cubic Rb₂LiLaCl₆ (Fm3̄m, no. 225)
functional: r2SCAN+rVV10
energy offset between the first and second valence bands: 0.00 eV

trigonal NbCr₃Ga₂C₂ (P3m1, no. 156)
functional: r2SCAN meta-GGA
T_MFA: 976 K
TCW: -184 K
magnon bandwidth: 494 meV